{"compound": "orthorhombic PtCu3Al", "space_group": "Imm2", "method": "r2SCAN meta-GGA", "density of electronic states g(E) within roughly 0.2 eV on either side of the Fermi level [states/eV per atom]": 0.296, "GH [GPa]": 62.31, "polycrystalline Young's modulus (Hill) [GPa]": 166.7, "VRH Poisson's ratio": 0.338, "longitudinal wave velocity of the polycrystalline aggregate [km/s]": 4.860, "isotropic aggregate VS [km/s]": 2.407}